gaseous HfF4(C2H4)⁺ (doublet, in loosely held pieces, cation of: (ethylene)tetrafluorohafnium) was studied in ωB97X-D3(BJ), where its distance between the closest pair of hafnium and fluorine atoms equals 1.884 angstrom and its distance between the closest pair of hafnium and carbon atoms equals 4.096 angstrom.